Pd₁₃Ni₃Te₂ [C2/m] by DFT (PBEsol) => volume per atom 15 Å³/atom
NbLa₂Ba₂As₅ [C2] by r2SCAN meta-GGA => volume per atom 30 Å³/atom